First-principles data

- amorphous Si2N2O with NH2, OH and NH surface densities of 1.7, 3.4 and 3.4 nm⁻², respectively, etch step (*O)2Si(OH)2 + H2O(g) → (*O)Si(OH)3 + *OH (H2O breaking the Si-O back bond; once the site has reacted with 1 H2O), reaction site: Si, initial bonds to O: 1.60, 1.63, 1.63 and 1.63 Å, bond broken: 1.60 Å, cell area: 1.18 nm²: r²SCAN+rVV10 (remark: one patch of a glass that a learned potential made; one site of one small amorphous model; the surface is metastable, as it has a lower form) Si-O distance at the transition state (a bond that the reaction forms) 1.86 Å, O-H distance at the transition state (a bond that the reaction forms) 1.15 Å, O-H distance at the transition state (a bond that the reaction breaks) 1.25 Å, Si-O distance at the transition state (a bond that the reaction breaks) 1.88 Å, lower bound on the transition state's imaginary frequency 668 cm-1
- strontium interstitial in amorphous SiBCN with 8% hydrogen, net charge 0, mean of per-cell minimum-energy sites: r²SCAN+rVV10 on r²SCAN geometries (remark: not checked against measurements; the glass is a bond-switching model; the guest binds to a flaw of the glass in some cells; the glass settled further in some cells) solution energy (against bulk Sr) -3.23 eV, solution energy (against a free Sr atom) -5.21 eV
- HfS2 (P-3m1) with P on 2.08% of the S sites (6.2×10²⁰ cm⁻³), non-SOC calculation, bulk layered phase, ordered array of charge-neutral dopants, undoped lattice constants from r2SCAN+rVV10: r²SCAN on r²SCAN+rVV10 geometries (remark: not checked against measurements; the valence band edge is ill-defined) computed mean energy of the minority-spin impurity band in the gap (above the valence band edge) 0.50 eV, computed bottom of the minority-spin impurity band in the gap (above the valence band edge) 0.43 eV, computed top of the minority-spin impurity band in the gap (above the valence band edge) 0.56 eV, filling of the minority-spin impurity band in the gap 0.0 %, share on P of the minority-spin impurity band in the gap 33 %, share on P's neighbors of the minority-spin impurity band in the gap 20 %
- Cl2 on the bare (111) surface of bixbyite In2O3, non-dissociative adsorption, θ = 0.56 nm⁻²: RPBE-D3//r²SCAN+rVV10 (remark: not checked against measurements; at best metastable, as a reacted form is lower in r2SCAN+rVV10) adsorption energy (negative if bound) -0.48 eV
- polar Pca2_1 Hf0.5Zr0.5O2(111) slab between the (0001) faces of two ruthenium electrodes shorted together, 6 cation planes thick, ordered alloy, hcp Ru strained to fit the film, abrupt single-domain model, polarization counted from cubic fluorite, with In in place of all the outermost cations and 1/2 O removed for each outermost cation at its top interface, polarized toward the top interface: RPBE on r²SCAN+rVV10 geometries (remark: not checked against measurements) shift of the top interface's electron barrier from the stoichiometric interface's 0.85 eV
- a-InGaZnO (In:Ga:Zn = 5:1:6), O atom (bonded to 2 In and 1 Zn; 3.04 Å from the defect) at interstitial H (charge -1; as H on metal; nearest metals In at 1.8 Å, Ga at 2.2 Å, Zn at 2.6 Å, Zn at 2.7 Å and Ga at 2.9 Å): HSE06 on r²SCAN geometries (remark: such values missed their lab check; a learned potential made the glass; usually not the lowest form at this charge; the sign means little, as η is near 1) quadrupole coupling C_Q of ¹⁷O 3.95 MHz
- hexagonal lanthanum(III) oxide in P-3m1, no. 164, complex formed by a zirconium atom occupying a lanthanum lattice site and a nitrogen atom occupying an oxygen lattice site (ZrLa–NO), charge +3, spin 1/2, on the O site with 4 La at a mean 2.39 Å, about C1 symmetry, nucleus: O with 1 Zr at 2.14 Å and 4 La at 2.70 to 2.94 Å, 2.73 Å from the atom with the most spin: HSE06 principal ¹⁷O hyperfine value (smallest in size) -3.05 MHz, principal ¹⁷O hyperfine value (middle in size) -3.21 MHz, principal ¹⁷O hyperfine value (largest in size) -15.2 MHz, core-polarization part of the isotropic ¹⁷O hyperfine coupling 3.17 MHz
- cluster of 3 zinc atoms on the molybdenum (110) surface with half a monolayer of oxygen ordered (2×1) in threefold hollow sites, most favorable adsorption geometry found, cluster unreacted with the surface: r²SCAN+rVV10 (remark: this method missed its lab check) binding energy per atom against isolated adatoms (positive if bound) 0.28 eV, energy to detach one atom as an isolated adatom 0.43 eV, energy per atom relative to the bulk metal 0.32 eV, binding energy per atom against free atoms (positive if bound) 1.36 eV
- O-doped AlSb (F-43m, 2.7×10²⁰ cm⁻³, 1.56% of Sb sites substituted), neutral dopant superlattice, lattice fixed at the undoped r2SCAN+rVV10 value, 3m site, without SOC: LAK on r²SCAN geometries (remark: not checked against measurements) shift of the valence band edge on doping (aligned at the host's cores) -0.020 eV, spectral weight kept by the valence band edge 79 %, share of the valence band edge on O 0.4 %, spin splitting of the valence band edge (minority minus majority) 0.017 eV, shift of the conduction band edge on doping (aligned at the host's cores) 0.012 eV, spectral weight kept by the conduction band edge 88 %
- excess carbon atom in a-W36Si14N50, one cell, migration-limiting saddle on the easiest endless route, neighbours N 1.96 Å, W 1.97 Å, W 2.09 Å, W 2.13 Å, zero-point energy not included: r2SCAN (remark: not checked against measurements; a cell of the glass isn't fully settled; the settled glass's own saddles weren't calculated, which makes the barrier unsure; for H in metallic glasses such barriers are mostly above the measured ones; a learned potential made the glass) activation energy of permeation (per atom, from diamond) 3.61 eV
- hydroxylated (001) surface of monoclinic HfO2 with 7.6 bridging OH groups per nm², band of the bend of OH bonded to two Hf and Mo (the higher in wavenumber of 2 such; one mode per cell) at the reacting site before the step O-H* + O-MoO2Cl* → (O)2MoO2* + HCl (earlier: MoO2Cl2 binds at O-H and loses Cl as HCl), simulation cell of 1.1 nm²: PBEsol (remark: not checked against measurements) infrared intensity (per cell, field normal to the surface) 31 km/mol
- isolated Sc atom on free-standing monolayer h-BN with a four-atom hole (one N and its 3 neighbours) passivated by one H on each of its 6 rim atoms: r²SCAN+rVV10 (remark: this method missed its lab check) energy relative to the free atom (at the transition state for passing through) 0.23 eV, energy relative to bulk Sc (at the transition state for passing through) 4.42 eV, energy relative to an adatom on the pristine sheet (at the transition state for passing through) 0.88 eV